Computed values

Task: estimate the PET-OMAD-S (machine-learned potential) result for TaTi3Co2 (space group Fmm2).
Answer: maximum phonon frequency at Γ (simulation cell) 279.1 cm-1 and energy of mixing ΔE_mix (reference states: Ta2Co and Ti2Co, both in space group I4/mcm) 11.12 meV per atom